Computed values

rearranged form of amorphous HfO2 with F, recoil ejection of F from the surface, kick along the outward normal to the F atom, which has 2 F-Hf bonds to the surface and lies 1.66 Å below the highest atom, 1.19 nm² cell at 0 K, one trajectory after a recoil of 10.02 eV by r2SCAN molecular dynamics (remark: a learned potential made the glass) → force pulling the F atom back toward the surface at 55.55 fs 0.50 eV/Å, force pulling the F atom back toward the surface at 68.13 fs 0.37 eV/Å